Simulation summary

Compound; Case; Functional; Bader charge of As (mean over 4 atoms 2.4 Å from the defect's centre) [e]; Bader charge of Ga (mean over 11 atoms 4.0 Å from the defect's centre) [e]
GaAs; Tc-on-Ga substitution, charge 0; r²SCAN; -0.55; 0.65